Calculated properties

Calculations on rock-salt MgO with 2 Be for Mg in 16 formula units (one quasi-random cell, (001) film at -2% biaxial strain, space group P1, pseudocubic axes a ≤ b) with PBEsol on r2SCAN+rVV10 geometries (remark: not checked against measurements) yield a mean Born dynamical charge of beryllium in the a direction of 1.99 e, an average Born effective charge of Be along the b axis of 2.06 e, a mean cc component of the Born effective charge tensor of Be of 1.93 e, a mean Born dynamical charge of magnesium in the a direction of 1.95 e, an average Born effective charge of Mg along the b axis of 1.95 e and a mean cc component of the Born effective charge tensor of Mg of 1.97 e.